Hf2NbSe2Te4 (P3m1) / HSE06+D3(BJ) / formation energy: -0.98 eV/atom
monoclinic Li₂Mg₂TlGaO₆ (No. 5), +1.5% biaxial strain in the (001) plane / DFT-PBEsol (remark: without LO-TO splitting) / highest zone-center phonon: 558 cm-1
In3AlAs3Sb (Pm) / DFT (LDA) (remark: without LO-TO splitting) / highest zone-center phonon: 329 cm-1
cubic Ta₂NbIr (No. 225) / hybrid DFT (HSE06) / formation energy: -0.52 eV/atom
trigonal Pb₇Ge₉ (No. 156), on the lattice of Sn7Ge9 / DFT-PBEsol / density of states within about 0.4 eV of the Fermi level: 0.266 states/eV per atom
tetragonal K₆Au₄BrCl (No. 139) / hybrid DFT (HSE06) / bulk modulus: 15 GPa
orthorhombic Cu₂CdSiS₂Se₂ (No. 42) / hybrid DFT (HSE06) / formation energy: -0.59 eV/atom
GaAl6As7 (I-4m2) / DFT (LDA) / volume: 22.4 Å³/atom
Y6Pd2LiZn3 (I4mm) / r2SCAN+SOC / volume: 22.5 Å³/atom
trigonal BaBiAsO₆ (No. 149) / hybrid DFT (HSE06) (remark: doubtful: it includes the strain energy of another functional's geometry) / formation energy: -1.54 eV/atom
monoclinic InGa₃P₂Sb₂ (No. 6) / AM05 / calculated band gap: 0.00 eV
Pd6In3Tl2Ga (Cmmm) / DFT (r2SCAN) / density: 11.47 g/cm³ / mean distance to the nearest neighbour: 2.758 Å / lattice constant a: 4.623 Å / lattice constant b: 14.05 Å / lattice constant c: 6.513 Å / mean distance from the Tl site to its 8 nearest neighbours: 2.894 Å
BaPbBO3Br (P3) / DFT (r2SCAN) (remark: without LO-TO splitting) / highest zone-center phonon: 1219 cm-1
Mo2P3 (P-6m2) / WC / density of states within about 0.2 eV of the Fermi level: 0.222 states/eV per atom
tetragonal Rb₂MgCdAs₂ (No. 115) / DFT-PBEsol / formation energy: -0.55 eV/atom
cubic YTaAl₄ (No. 216) / BEEF-vdW / density of states within about 0.2 eV of the Fermi level: 0.313 states/eV per atom
trigonal Zr₃Hf₂AlC₂ (No. 156), on the lattice of Zr3Ta2AlC2 / HSE03+SOC / density of states within about 0.2 eV of the Fermi level: 0.314 states/eV per atom
orthorhombic Ta₆VCr₂Co₃ (No. 71) / DFT-PBEsol / bulk modulus: 233 GPa
monoclinic LaAlTe₂ (No. 6), -1.2% uniaxial strain along [001] / hybrid DFT (HSE06) / lattice constant a: 4.479 Å / lattice constant b: 4.420 Å / lattice constant c: 6.245 Å / density: 6.023 g/cm³ / mean distance to the nearest neighbour: 2.856 Å / shortest distance from Al to its first shell of neighbours: 2.668 Å
TiGeN2O (Cc) / DFT (r2SCAN) / formation energy: -1.32 eV/atom
rhombohedral YSnN₂ (No. 166) / hybrid DFT (HSE06) / elastic Debye temperature: 434.1 K
Re2Al (I4/mmm) / DFT (LDA) / density of states within about 0.2 eV of the Fermi level: 0.461 states/eV per atom
tetragonal In₅AlAs₆ (No. 115) / DFT (LDA) / volume: 26.7 Å³/atom
Ba2SrTeS2 (Cm) / DFT (LDA) (remark: doubtful: it includes the strain energy of another functional's geometry) / formation energy: -2.15 eV/atom
tetragonal Sn₂CuIn (No. 123) / DFT-PBEsol / elastic constant C33: 63.80 GPa / elastic constant C44: 11.42 GPa / Drude plasma energy (mean over directions): 9.205 eV / Drude plasma energy (in the basal plane): 9.272 eV / Drude plasma energy (along c): 9.070 eV / resistivity times mean free path, ρλ (mean over directions): 7.754 10⁻¹⁶ Ω m²
orthorhombic MgNiO₂ (No. 47), -4.5% uniaxial strain along [001], other dimensions held / AM05 / largest spin moment on one atom: 1.130 μB / energy relative to the unstrained cell: 25.30 meV/atom / uniaxial stress, positive in tension: -21.23 GPa
SrRh2As2 (I4/mmm) / rev-vdW-DF2 / volume: 20.0 Å³/atom
hexagonal SnFe₃Ge₂ (No. 191) / hybrid DFT (HSE06) / magnetic moment: 1.33 μB/atom
trigonal Cd₃HgMn₂Te₆ (No. 156) / SevenNet-0+D3(BJ) (machine-learned potential) (remark: not the ground state) / shear modulus (Hill average): 6.26 GPa / Young's modulus (Hill average): 17.80 GPa / elastic constant C11: 46.29 GPa / elastic constant C12: 33.88 GPa / elastic constant C13: 32.59 GPa / elastic constant C33: 55.01 GPa
MnZn3Se4 (P-43m) / DFT (r2SCAN) / hole mass (harmonic mean over directions): 0.452 m_e / highest zone-centre vibration of the computed cell: 254.4 cm⁻¹ / largest spin moment on one atom: 4.261 μB
KNaZnTe2 (I-4m2) / DFT-PBEsol (remark: without LO-TO splitting) / highest zone-center phonon: 240 cm-1
trigonal Ta₂Si₃C₅ (No. 156), -1.5% uniaxial strain along [0001] / DFT-PBEsol (remark: without LO-TO splitting) / highest zone-center phonon: 817 cm-1